| crystal | space group | functional | remark | formation energy [eV/atom] | lab value |
|---|---|---|---|---|---|
| tetragonal ZrH2 | - | LDA | doubtful: it includes the strain energy of another functional's geometry | -0.9 | formation enthalpy -40.4 kcal/mol, or -0.584 eV/atom (single crystal, 298.15 K) |
| PtTa2W | No. 123 | r²SCAN | - | -0.3 | - |